Crystal  Symmetry  Functional  Density of states within about 0.4 eV of the Fermi level [states/eV per atom]
tetragonal CaY2In9  P4/mmm, no. 123  r2SCAN-L  0.464